Calculated properties

formula, space group, case, functional, remark, result
IrMoO5, Amm2, "Ta substituting for Ir, 1 in 4", LDA, doubtful, electronic DOS in a window of about ±0.4 eV centered on the Fermi energy 0.335 states/eV per atom
Si₂Ta₃V₃, "R32, rhombohedral", -, HSE12s, -, electronic DOS in a window of about ±0.4 eV centered on the Fermi energy 0.925 states/eV per atom; Γ-point frequency of the computational cell's topmost phonon branch 348.2 1/cm
Nb₃Pt₂Ti₄, "P3̄m1, trigonal", "neutral missing Ti atom (v_Ti) (next to 4 Nb, 4 Pt and 6 Ti), 36-atom cell", HSE, -, electronic DOS in a window of about ±0.4 eV centered on the Fermi energy 0.593 states/eV per atom
Co₂Ni₉Rh, "P4/mmm, tetragonal", "Au dopant on a Rh site (Au_Rh), 1 in 4", GGA-PBEsol, -, electronic DOS in a window of about ±0.4 eV centered on the Fermi energy 1.399 states/eV per atom; spin polarization near the Fermi level -61.31 %; total magnetic moment per cell 39.11 Bohr magnetons; largest atomic spin magnetic moment 1.804 Bohr magnetons
AgAl₃Ti, "R3m, rhombohedral", -, SOGGA11, -, electronic DOS in a window of about ±0.4 eV centered on the Fermi energy 0.573 states/eV per atom
ordered InP₀.₈₇₅As₀.₁₂₅, "Pmmm, orthorhombic", "Sn dopant on an In site (Sn_In) (site 1 of 4), 1 in 16", r²SCAN, -, electronic DOS in a window of about ±0.4 eV centered on the Fermi energy 0.430 states/eV per atom
BaPdSn, P213, "neutral Sn interstitial, 24-atom cell", BLYP, -, electronic DOS in a window of about ±0.4 eV centered on the Fermi energy 0.454 states/eV per atom
HfInPt₄, "P2₁/m, monoclinic", "Fe dopant on a Pt site (Fe_Pt) (next to 3 Hf, 1 In and 8 Pt), 1 in 16", HSE, -, electronic DOS in a window of about ±0.4 eV centered on the Fermi energy 0.242 states/eV per atom; spin polarization near the Fermi level -13.51 %; total magnetic moment per cell 3.663 Bohr magnetons; largest atomic spin magnetic moment 3.459 Bohr magnetons